Within r2SCAN+rVV10, AgBeLiSiTe4 (No. 82) is found to have a calculated smallest valence-to-conduction band separation at the same k-point of 0.83 eV.
Within HSE06, O6Pt2Sn (No. 12) is found to have a calculated smallest valence-to-conduction band separation at the same k-point of 2.69 eV, a D_calc of 9.52 g cm⁻³ and an energy relative to competing phases of 30 meV/atom.
Within HSE06, ReOs2GaGe4 (Pnn2) is found to have a calculated smallest valence-to-conduction band separation at the same k-point of 1.39 eV.
Within r2SCAN, InO8SbSn2 (No. 12) is found to have a calculated smallest valence-to-conduction band separation at the same k-point of 1.72 eV.
Within HSE06, Hf7O16Pb2 (No. 148) is found to have a calculated smallest valence-to-conduction band separation at the same k-point of 4.80 eV and a calculated band gap with SOC of 4.20 eV.
Within HSE06, N5OPSi3 (No. 4) is found to have a calculated smallest valence-to-conduction band separation at the same k-point of 6.42 eV.
PbSr2 (No. 62) was studied in HSE06, where its calculated smallest valence-to-conduction band separation at the same k-point equals 0.26 eV.
AsCrFeO3Sr2 (No. 129) was studied in HSE06, where its calculated smallest valence-to-conduction band separation at the same k-point equals 1.30 eV.
ordered Sc0.25Al0.75N (No. 156) was studied in HSE06, where its calculated smallest valence-to-conduction band separation at the same k-point equals 4.64 eV, its D_calc equals 3.48 g cm⁻³ and its energy relative to competing phases equals 130 meV/atom.
AsIMgZn (No. 166) was studied in HSE06, where its calculated smallest valence-to-conduction band separation at the same k-point equals 1.81 eV.
Within HSE06, KLaTe2 (R-3m) is found to have a calculated smallest valence-to-conduction band separation at the same k-point of 2.81 eV and a calculated band gap with SOC of 1.91 eV.
Within HSE06, FeGa3N4 (No. 25) is found to have a calculated smallest valence-to-conduction band separation at the same k-point of 3.29 eV.